Computed values

Q: What does r2SCAN+rVV10 give for Mo2S5 (C2/m, #12)?
A: The density ρ is 4.38 g cm⁻³, the decomposition energy ΔE_d (compound minus competing phases) is 20 meV/atom and the E_coh is 4.74 eV/atom.

Task: estimate the PBEsol+DMFT at 600 K with a fixed double counting, paramagnetic result for C9Co4Nb8 (C2/m, #12) (double counting: fixed, bands: pbesol, kelvin: 600).
Answer: PM-state E_gap (DMFT) 0.0 eV, m*/m_DFT from DMFT 1.38, electronic specific heat coefficient γ per formula unit from dynamical mean-field theory 43.8 mJ/(mol K²), largest long-lived local moment along one axis in paramagnetic DMFT 0.32 μ_B and maximum instantaneous local moment along a single axis (DMFT) 1.66 μ_B

Task: estimate the PET-OMat, harmonic, on a structure that the potential relaxed and DFT didn't result for B2RhSc3 (Pmmm, #47).
Answer: lowest Γ-point optical phonon frequency from a machine-learned potential (negative if imaginary) 10 cm⁻¹, highest zone-centre mode wavenumber from an ML force field neglecting LO/TO splitting 764 cm⁻¹, phonon ω_min over cell-doubling q (ML potential, < 0 if imaginary) 5 cm⁻¹, largest imaginary phonon frequency from a machine-learning potential (given as negative, 0 if none) 0 cm⁻¹, upper limit of the phonon spectrum predicted by an ML potential 769 cm⁻¹ and ⟨ω_ph⟩ (ML potential) 316 cm⁻¹

Q: What does r2SCAN give for MnN4VZn3 (P-43m, #215)?
A: The theoretical E_gap is 0.00 eV.